Within DFT (r2SCAN), oxygen vacancy (V_O) in amorphous gallium zinc oxide with Ga:Zn = 5:1 (realization no. 5 of the 174-atom cell) (remark: a learned potential made the glass; not checked against measurements; the RPA puts such levels lower in energy) is found to have a (+2/0) charge transition level below the conduction band minimum, between the most stable site of each charge state of 0.20 eV.
Within HISS, the hydrogen interstitial (H_i) in the vicinity of the SiO₂–4H-SiC(11̄00) interface (2.3 Å into the amorphous SiO2 from interface 1, bonded to 1 O at charge +1, bonded to 1 O at charge -1, Fermi level at the VBM of 4H-SiC, against H2 molecules) (remark: one site in one model; its depth differs with its charge; not checked against measurements) is found to have a formation energy of the +1 charge state of -1.30 eV.